{"compound": "gas-phase reaction InCl2(OH) → InCl(OH) + Cl", "method": "a collision-limit estimate on PBE0-D3(BJ)", "remark": "not checked against measurements", "log10 of the upper limit to the high-pressure-limit rate constant (s⁻¹) at 200 °C": -22.5, "log10 of the upper limit to the high-pressure-limit rate constant (s⁻¹) at 300 °C": -15.7, "log10 of the upper limit to the high-pressure-limit rate constant (s⁻¹) at 400 °C": -10.9}
{"compound": "polar orthorhombic (Pca21) HfO2 with Y on 12.5% of the cation sites and compensating vacancies on 3.12% of the O sites", "system": "(111) film at 0% biaxial strain, one quasi-random Hf28Y4O62 cell, single domain, axis 1 the long one and 3 along the polarization as counted from fluorite", "method": "r2SCAN+rVV10", "remark": "not checked against measurements", "stiffness tensor element c44 [GPa]": 79, "stiffness tensor element c55 [GPa]": 60, "stiffness tensor element c66 [GPa]": 106}
{"compound": "La impurity replacing Hf at the 180° DW on (010) in the polar o-phase (Pca2_1) of HfO₂", "system": "tetragonal mode in antiphase across the wall, in-register polar layers (Pbca-like), -1 charge state, defect position (0, 0, 0) in nonpolar parent cell units, one defect every 106 Å² of wall, wall motion via oxygen crossing the cation layer", "method": "HSE06 on r2SCAN+rVV10 geometries", "remark": "not checked against measurements; uncorrected for its images' field, which can attract the wall", "barrier to the wall stepping through the defect in the more favourable direction [eV]": 1.740, "migration barrier for the domain-wall step through the defect, harder direction [eV]": 1.821, "overall activation energy for the domain wall to cross the defect, easier direction [eV]": 1.827, "maximum cumulative energy rise as the domain wall passes the defect, harder direction [eV]": 1.909}
{"compound": "Y/Ta co-substituted Pca2₁ Hf₀.₅Zr₀.₅O₂ (Y on 12.5% of cation sites, Ta on 12.5% of cation sites)", "system": "σ = 0, single SQS configuration, Hf₁₂Zr₁₂Y₄Ta₄O₆₄", "method": "HSE06 on r2SCAN+rVV10 geometries", "remark": "not checked against measurements", "calculated E_gap (counting any defect levels) [eV]": 5.20}
{"compound": "non-crystalline In–Ga–Zn oxide with [In]:[Ga]:[Zn] = 2:2:1", "system": "In atom (bonded to 6 O; to 5 O without the defect; 2.81 Å from the defect) at interstitial H (charge -1; as a hydroxyl; nearest metals In at 2.6 Å, In at 2.6 Å, In at 2.7 Å, Ga at 2.8 Å and In at 2.8 Å)", "method": "r2SCAN meta-GGA", "remark": "such values missed their lab check, which had only other elements; a learned potential made the glass; it may ionize in a larger cell; metals trap two of the electrons, and in HSE06 such forms are almost never as stable as charge +1; the sign means little, as η is near 1", "¹¹⁵In NQCC (C_Q) [MHz]": 229, "EFG asymmetry parameter η": 0.98}
{"compound": "H interstitial in amorphous InGaZnO₄ (cooling rate 270 K/ps)", "system": "charge state +1, H forms a hydroxyl on an O with one Zn (2.02 Å) and two In neighbours (2.17, 2.41 Å), nearest other O 1.84 Å from H", "method": "r2SCAN meta-GGA", "remark": "a learned potential made the glass; this method's wavenumbers just missed their lab check", "harmonic vibrational frequency of the O-H stretch [cm-1]": 3340, "O–H bond distance [Å]": 0.985, "QTAIM charge of H [e]": 0.60}
{"compound": "clean (111) surface of platinum", "system": "one impact of a neutral 14.3 eV Xe atom, 45° off-normal incidence, aimed along a line 1.08 Å from one top-layer Pt atom and 1.87 Å from another, substrate temperature 0 K, depths relative to the highest substrate atom, negative above it", "method": "r2SCAN molecular dynamics", "remark": "one trajectory, not a mean", "projectile nearest-neighbour distance after 1.3 fs [Å]": 4.45, "projectile nearest-neighbour distance after 16.5 fs [Å]": 3.86, "projectile nearest-neighbour distance after 30.6 fs [Å]": 3.35, "projectile nearest-neighbour distance after 44.8 fs [Å]": 2.90, "projectile nearest-neighbour distance after 59 fs [Å]": 2.55, "projectile nearest-neighbour distance after 73.9 fs [Å]": 2.38}
{"compound": "O diffusion along the coincidence interface of Rh(111) with two sheets of graphene", "system": "13:16 interface supercell, layers twisted by 13.9°, graphene lattice strained -1.6% and -1.6%", "method": "rev-vdW-DF2", "remark": "the same calculation in r2SCAN missed its lab check; an idealized interface", "activation energy for diffusion along [1̄01] (including any defect formation energy) [eV]": 0.73, "activation energy for diffusion along [12̄1] (including any defect formation energy) [eV]": 0.73, "activation energy difference relative to bulk diffusion, along the easiest direction [eV]": -0.69, "minimum Qgb plus segregation energy, relative to lattice diffusion [eV]": -3.67}
{"compound": "wurtzite Ga0.75Sc0.25N with La on 4.17% of the cation sites", "system": "stress-free, one quasi-random Ga34Sc12La2N48 cell", "method": "r2SCAN+rVV10", "average AIM (Bader) charge of Ga [e]": 1.64, "average AIM (Bader) charge of Sc [e]": 1.89, "average AIM (Bader) charge of La [e]": 1.84, "average AIM (Bader) charge of N [e]": -1.71}
{"compound": "BuSH adsorbed on W(110), with half a layer of O in threefold hollows (2×1)", "system": "coverage 0.88 per nm², reacted: split into C4H9S (on W) and H (on W), 1 S-H bond opened", "method": "r2SCAN+rVV10", "remark": "not checked against measurements; other products may be lower", "ΔE_ads, reactive, from the gas phase (exothermic < 0) [eV]": -2.71}
{"compound": "the reaction PtCl2(CO)2* + SiI3* → PtCl(CO)2* + SiClI3* on Si-terminated PtSi(011) (axes b < a < c)", "method": "rev-vdW-DF2", "remark": "this method missed its lab check; a pose with a barely broken bond is lower; the path may rise further; only an estimate, as no saddle converged; the top lies below the separated reactants or products", "transition-state energy relative to the separately adsorbed reactants [eV]": -0.21}
{"compound": "hydroxylated monoclinic ZrO2(-111), with 4.5 bridging OH per nm²", "system": "reaction O-[C3H9Si]* + Hf(NMe2)4 → O-Hf(NMe2)3* + [C3H9Si]NMe2 (Hf(NMe2)4 = tetrakis(dimethylamido)hafnium) at a full inhibitor layer of (dimethylamino)trimethylsilane (bound by SiMe3(NMe2) + H* → SiC3H9* + C2H7N; 3.0 per nm²), less one molecule per cell,, 1.33 nm² cell", "method": "ωB97M-V//r2SCAN+rVV10", "remark": "not checked against measurements", "reaction energy from the separated reactants to the adsorbed products [eV]": -0.31}